DFT results

1. InGaZnO4 (amorphous, low density, 4.75 g/cm³), O atom (bonded to 2 In and 2 Zn; to 2 In, 1 Ga and 1 Zn without the defect; 2.18 Å from the defect) at an O vacancy holding one H (charge -1; as H on metal; the missing O was bonded to 1 In, 1 Ga and 2 Zn; nearest metals Zn at 1.7 Å, Ga at 2.0 Å, Zn at 2.3 Å, In at 2.5 Å and Zn at 3.2 Å): DFT-r2SCAN (remark: not checked against measurements; a learned potential made the glass; it may ionize in a larger cell; metals trap two of the electrons, and in HSE06 such forms are almost never as stable as charge +1; without the cell's charged background, about 0.2 eV higher per unit of positive charge; with the core hole its sign may differ) O 1s XPS binding energy shift (initial-state approximation) referenced to the mean of all O sites in the defect-free film -0.56 eV, defect-induced initial-state shift in the O 1s binding energy of the same atom -0.31 eV